Computed values

Within DFT-r2SCAN, AgNO<sub>3</sub> [R3c] is found to have a bulk modulus B<sub>0</sub> of 32 GPa. In the lab, AgNO3 (Pbca) shows a bulk modulus of 28.8 GPa.

Within r2SCAN+rVV10, CoCu<sub>2</sub>Sr<sub>2</sub>O<sub>2</sub>Se<sub>2</sub> [I4/mmm] is found to have a bulk modulus B<sub>0</sub> of 87 GPa.